Computed values

| compound | symmetry | functional | reflectivity for light of wavelength 450 nm [%] | reflectivity for light of wavelength 550 nm [%] | reflectivity for light of wavelength 633 nm [%] | reflectivity for light of wavelength 650 nm [%] |
|---|---|---|---|---|---|---|
| perovskite-type LuRh₃B | - | DFT (r2SCAN) | 63 | 53 | 54 | 53 |
| CaZn2Sn2 | P21/m | DFT (r2SCAN) | 62 | 57 | 53 | 54 |
| Cu₅Au₆Si | No. 71 | DFT (r2SCAN) | 51 | 63 | 77 | 79 |
| TaRh₂Pd | No. 123 | DFT (r2SCAN) | 63 | 60 | 59 | 58 |
| SrRh₂SnBi | No. 129 | DFT (r2SCAN) | 46 | 51 | 52 | 52 |
| GdRu2 | P63/mmc | DFT (r2SCAN) | 59 | 64 | 63 | 63 |
| Mo₂Al₁₃ | No. 2 | DFT (r2SCAN) | 64 | 61 | 58 | 58 |
| Sr₄NiFe₃O₁₂ | No. 229 | r²SCAN+U | 43 | 25 | 20 | 20 |